DFT results

Task: estimate the r2SCAN+rVV10 result for H₅Mn₂N₃ (P1̄, triclinic).
Answer: ΔHf -0.36 eV atom⁻¹

Task: estimate the r2SCAN+U result for CsNiO₂ (Cmce, orthorhombic).
Answer: ΔHf -1.19 eV atom⁻¹

Q: What does r2SCAN+rVV10 give for Be₂CN₂O (R3̄m, rhombohedral)?
A: The ΔHf is -1.39 eV atom⁻¹.

Task: estimate the r2SCAN+U+rVV10 result for ClCo₂F₃ (C2/m, monoclinic).
Answer: ΔHf -1.97 eV atom⁻¹